DFT results

CH2C(O)O adsorbed on Ir(111) by r²SCAN+rVV10//rev-vdW-DF2 (remark: the same calculation in rev-vdW-DF2 missed its lab check) -> formation energy (against CH4(g), H2O(g) and H2(g)) 2.30 eV
surface-bound Al(CH₃)₂ClF on aluminum-terminated Al₃Ta(110) by RPBE//rev-vdW-DF2 (remark: the same calculation in rev-vdW-DF2 missed its lab check) -> formation energy (against Al(s), CH4(g), HCl(g), HF(g) and H2(g)) -2.31 eV